Computed values

rev-vdW-DF2 predicts that the reaction 5 Ti(CH3)Cl3(g) + 18 SiH4(g) → Ti5Si3(s) + 15 SiH3Cl(g) + 11 H2(g) + 5 CH4(g) (remark: this method missed its lab check, putting depositions too far uphill) has a ΔE_rxn (electronic) of -3.50 eV, a reaction Gibbs energy at 200 °C with all gaseous species at partial pressures of 1 bar of -7.11 eV, a reaction Gibbs energy at 300 °C with all gaseous species at partial pressures of 1 bar of -7.89 eV and a reaction Gibbs energy at 400 °C with all gaseous species at partial pressures of 1 bar of -8.71 eV.
HSE06-D3(BJ)//r²SCAN+rVV10 gives a neutral Sn atom on In's site in clean InN(0001) 2x2, In adatom model (in-plane supercell area 1.30 nm²) (remark: r2SCAN+rVV10 missed its lab check; its electronic state is in doubt; the polar slab has an unscreened field) an E_seg from atomic layer 5 to a 3-fold surface-layer site (negative if favourable) of 0.15 eV.
r²SCAN+rVV10 gives the band of the O-H stretch of hydrogen-bonded OH bonded to Ga and In (the higher in wavenumber of 2 such; one mode per cell) at the reacting site after the step O-H* + O-WF5* → (O)2WF4* + HF (earlier: WF6 binds at O-H and loses F as HF) on amorphous InGaZnO4 slab bearing 6.9 OH per square nanometer of surface (1.2 nm² per periodic cell) (remark: such values missed their lab check in r2SCAN+rVV10; one small patch, and a learned potential made the glass; the product may have lower forms; rough for a hydrogen-bonded group) a fundamental frequency in the Morse oscillator model of 3365 cm⁻¹.
ωB97M-V/SMD//B3LYP-D4 predicts that silicon-germanium bond oxidation by an aqueous etchant of H2O2 plus HCl in the Si(GeH3)2(OH)-GeH3 cluster used to model SiGe (extra explicit H2O: 3, etchant: 1 M and preassociated, oxidation: multistep) (remark: this method missed its lab check; a structure keeps a stray imaginary mode) has a Gibbs energy of the second transition state relative to the separated reactants (Si-O forms, Ge-O forms, Si-Ge breaks and O-O breaks, 25 °C) of 103.5 kJ/mol.
harmonic transition-state theory on rev-vdW-DF2 predicts that AlCl3I* → AlCl3* + I*, Al/Cu-terminated η2-CuAl(001), axes b < c < a (remark: this method missed its lab check on barriers) has a log10 of the rate constant of the forward reaction in s⁻¹ at 200 °C of 11.4, a log10 of the rate constant of the forward reaction in s⁻¹ at 300 °C of 11.5, a log10 of the rate constant of the forward reaction in s⁻¹ at 400 °C of 11.6 and a log10 of the site-normalized backward rate constant in s⁻¹ at unit coverages, 300 °C of 8.1.
DFT-r2SCAN gives a vacancy–C defect pair (VAs–CAs) in B3 AlAs (charge 0, Cs symmetry, local vibrational mode: the 4th highest of 11 found about its light atoms, mostly of atoms other than the defect's C) (remark: the defect has a further local mode, which wasn't calculated; may lie within the host's longitudinal optical band) a mode frequency (harmonic) of 417 cm⁻¹.
PBEsol on r²SCAN geometries gives Zn on B's site in NbB2 (space group P6/mmm) (remark: not checked against measurements) a dissolution energy of Zn with elemental bulk Zn and B as reference states of 2.72 eV.
harmonic transition-state theory on RPBE//rev-vdW-DF2 gives the dissociation of adsorbed N2H4 into adsorbed NH2NH and H on NH-precovered Ir(211) (9.1 NH per nm²) (slab cell with a surface area of 1.09 nm²) (remark: the layer rearranges into a higher form than its reference, and a lower one may exist) a log10 of the rate constant of the forward reaction in s⁻¹ at 200 °C of 2.8, a log10 of the rate constant of the forward reaction in s⁻¹ at 300 °C of 4.7, a log10 of the rate constant of the forward reaction in s⁻¹ at 400 °C of 6.1 and a log10 of the site-normalized backward rate constant in s⁻¹ at unit coverages, 300 °C of 7.2.